Computed values

## Si dangling bond backed by three C near the nitrided SiO2/4H-SiC interface on the polar faces, 0.7 Å into the 4H-SiC from interface 1, the Si face, (0001), of 4H-SiC against nitrided SiO2, total charge 0, reaction: Si-H + HCl → Si-Cl + H2
HSE06 results
remark: one path at one site in one model; the products have a lower arrangement; not checked against measurements
energy of the final state with respect to the neutral passivated site alone and a free HCl molecule: 1.53 eV